crystal  symmetry  system  method  remark  result
amorphous SiO2 on the (010) surface of β-Ga2O3  -  O atom (bonded to 1 Si at 1.59 Å and 1 Ga at 1.76 Å with an angle of 131°; 1.1 Å into the amorphous SiO2 from the interface) in a stack  HSE06 ΔSCF  atoms' shifts narrowly missed their lab check; one small model of the interface; includes this model's interface dipole  O 1s core-electron binding energy (CEBE) minus its mean inside the β-Ga2O3 0.07 eV
(101) surface of α-cristobalite SiO2 bearing 2.4 trimethylsiloxy and 2.4 OH groups per square nanometer  -  O atom (in a molecule with no bond to the surface; bonded to H and C; donating an H bond to O) of intact adsorbed acetylacetone (enol), coverage 0.61 per nm²  PBEsol ΔSCF on r2SCAN+rVV10 geometries  not checked against measurements; one of several forms of this termination; at best metastable, as a reacted form is lower  core-level O 1s binding-energy shift (relative to O bonded to H and C in gaseous Hacac) -0.26 eV
a-InGaZnO4 cooled at a rate of 3 × 10¹² K/s  -  O atom (of a hydroxyl; neighbours Ga at 1.87 Å (which has 4 O), Zn at 2.00 Å (4 O); H at 0.989 Å; 0.99 Å from the defect) at interstitial H (charge +1; as a hydroxyl; nearest metals Ga at 2.3 Å, Zn at 2.4 Å, Zn at 2.5 Å, Ga at 2.6 Å and Zn at 3.2 Å)  r2SCAN ΔSCF  a learned potential made the glass; without the cell's charged background, about 0.2 eV higher per unit of positive charge  ΔEB(O 1s) with respect to the pristine-film O average 1.50 eV
SiO2/4H-SiC(11-20) system with nitrogen incorporation  -  O atom (bonded to 2 Si at 1.62 Å with an angle of 132°; 5.5 Å into the amorphous SiO2 from the interface) in a stack  r2SCAN ΔSCF on HSE06 geometries  atoms' shifts narrowly missed their lab check; one small model of the interface  EB − ⟨EB⟩ for O 1s (average taken inside the amorphous SiO2) 0.04 eV
amorphous In-Ga-Zn oxide (In:Ga:Zn = 1:2:1)  -  O atom (of a hydroxyl; neighbours Ga at 1.87 Å (which has 4 O), In at 2.21 Å (6 O), Zn at 2.30 Å (5 O); H at 0.977 Å; 0.98 Å from the defect) at interstitial H (charge +1; as a hydroxyl; nearest metals Ga at 2.4 Å, Zn at 2.7 Å, In at 2.7 Å, Ga at 2.8 Å and In at 3.0 Å)  LAK ΔSCF on r2SCAN geometries  a learned potential made the glass; without the cell's charged background, about 0.2 eV higher per unit of positive charge  ΔEB(O 1s) with respect to the pristine-film O average 2.46 eV
HfSiO4 on Si(001)  -  O atom (bonded to 2 Si at 1.60 Å with an angle of 161°; 6.9 Å into the amorphous HfSiO4 from the interface) in a stack  r2SCAN ΔSCF on HSE06 geometries  atoms' shifts narrowly missed their lab check; one small model of the interface  EB − ⟨EB⟩ for O 1s (average taken inside the amorphous HfSiO4) 0.91 eV
TiN(001)/m-HfO2(010)/TiN(001) stack with 7.5 extra O atoms per nm²  -  O atom (bonded to 1 Ti at 1.78 Å and 1 Hf at 1.96 Å with an angle of 127°; 1.6 Å into the monoclinic HfO2(010) from the electrode's outer plane) in a stack  LAK ΔSCF on r2SCAN geometries  atoms' shifts narrowly missed their lab check; one small model of the interface; the shift's zero is unsure by a few tenths of an eV  ΔBE(O 1s) vs. the mean in monoclinic HfO2(010) at 3–5.5 Å from the metal -1.23 eV
amorphous La2O3/amorphous SiO2 heterostructure  -  mean line of the regular O atoms inside the amorphous SiO2 in a stack  PBEsol ΔSCF on HSE06 geometries  one small model of the interface; includes this model's interface dipole  EB − ⟨EB⟩ for O 1s (average taken inside the amorphous La2O3) 3.84 eV
a-In–Ga–Zn–O with cation ratio In:Ga:Zn = 10:1:1  -  O atom (neighbours Zn at 1.97 Å (which has 4 O), In at 2.09 Å (5 O), In at 2.20 Å (6 O), In at 2.20 Å (6 O)), defect-free, quenched sample 2  HSE06 ΔSCF on r2SCAN geometries  not checked against measurements; a learned potential made the glass  ΔEB(O 1s) with respect to the pristine-film O average 0.65 eV
monoclinic ZrO2  P21/c  Mg on Zr's site next to interstitial H, charge -1, atom: O with 3 Zr at 2.10 to 2.24 Å and 1 Mg at 2.14 Å, 2.1 Å from the defect  r2SCAN ΔSCF  such values missed their lab check  O 1s core-level shift relative to the same site in the perfect crystal -0.56 eV; ΔEB(O 1s) relative to the perfect-crystal O site average -0.34 eV; O 1s initial-state CLS vs. the equivalent site in defect-free bulk -0.64 eV; screening contribution to the O 1s binding-energy shift with respect to the corresponding site in the pristine crystal 0.08 eV
orthorhombic Hf0.5Zr0.5O2(100) on amorphous Al2O3  -  O atom (bonded to 2 Al at 1.77 to 1.93 Å and 1 Zr at 2.15 Å; 2.4 Å from the defect's centre; 1.0 Å into the amorphous Al2O3 from the interface) at interstitial H (charge -1; 2.3 Å into the amorphous Al2O3 from the interface) in a stack  HSE06 ΔSCF  atoms' shifts narrowly missed their lab check; one small model of the interface; the alloy is an ordered stand-in; includes a wider rearrangement of the stack; atoms move off their sites; includes this model's interface dipole  core-level O 1s binding-energy shift (relative to the mean line inside the orthorhombic Hf0.5Zr0.5O2 without the defect) -0.10 eV
indium zinc oxide (amorphous, 5 In per 1 Zn)  -  O atom (of a hydroxyl; neighbours In at 2.20 Å (which has 6 O), In at 2.23 Å (6 O), In at 2.29 Å (6 O); H at 0.995 Å; 1.0 Å from the defect) at interstitial H (charge +1; as a hydroxyl; nearest metals In at 2.6 Å, In at 2.7 Å, In at 2.7 Å, In at 2.8 Å and In at 3.0 Å)  r2SCAN ΔSCF  a learned potential made the glass; without the cell's charged background, about 0.2 eV higher per unit of positive charge  ΔEB(O 1s) with respect to the pristine-film O average 1.92 eV